First-principles data

monoclinic hafnium(IV) oxide, Irᵢ, charge 0, spin 1/2, about C1 symmetry, nucleus: O with 3 Hf at 2.05 to 2.18 Å and 1 Ir at 2.47 Å, 2.47 Å from the atom with the most spin | HSE06 hybrid DFT (remark: this charge is never the stable one; the sign means little, as η is near 1) | quadrupole coupling eQVzz/h of ¹⁷O: 1.28 MHz | field-gradient asymmetry η: 0.97
monoclinic ZrO2 (space group P21/c), Mn on Zr's site, charge -1, spin 2, about C1 symmetry, nucleus: O with 3 Zr at 2.09 to 2.19 Å and 1 Mn at 2.28 Å, 2.28 Å from the atom with the most spin | r2SCAN on HSE06 geometries | quadrupole coupling eQVzz/h of ¹⁷O: -1.06 MHz | net spin on the atom (in its Voronoi cell): 0.050 electrons
beta-gallium sesquioxide, Zn_Ga-Al_Ga complex, charge +1, spin 1, on the Ga site with 4 O at a mean 1.84 Å and the Ga site with 6 O at a mean 2.00 Å, about C1 symmetry, nucleus: O with 1 Ga at 1.92 Å, 1 Al at 1.97 Å and 1 Zn at 2.02 Å, with the most spin | r2SCAN on HSE06 geometries | quadrupole coupling eQVzz/h of ¹⁷O: -7.87 MHz | net spin on the atom (in its Voronoi cell): 0.624 electrons
theta-aluminum(III) oxide, N_O-Hf_Al complex, charge -1, spin 1/2, on the Al site with 6 O at a mean 1.93 Å and the O site with 4 Al at a mean 1.93 Å, about Cs symmetry, nucleus: O with 3 Al at 1.77 to 1.86 Å, 3.4 Å from the atom with the most spin | r2SCAN on HSE06 geometries | quadrupole coupling eQVzz/h of ¹⁷O: 2.87 MHz | net spin on the atom (in its Voronoi cell): 0.049 electrons
hafnium zirconate (space group No. 7), Hᵢ-Ta_Hf complex, polar orthorhombic phase, Hf and Zr in alternate (001) planes, charge +1, spin 1/2, about C1 symmetry, nucleus: O with 1 Ta at 2.08 Å, 2 Zr at 2.13 to 2.26 Å and 1 Hf at 2.30 Å, 2.08 Å from the atom with the most spin | r2SCAN on HSE06 geometries (remark: this charge is never the stable one) | quadrupole coupling eQVzz/h of ¹⁷O: -1.58 MHz | net spin on the atom (in its Voronoi cell): 0.020 electrons